Simulation summary

[r2SCAN+rVV10] rock-salt TaC (space group Fm-3m): net magnetic moment μ = 0.0 μ_B/atom
[DFT-r2SCAN] TiMoB2 (space group Amm2), (001) surface: surface energy σ = 3.5 J/m2